crystal  space group  system  functional  conduction band minimum below the vacuum level [eV]
K3InBr4  I4/mmm  (100) surface, 13.1 Å film  DFT-HSE06  1.49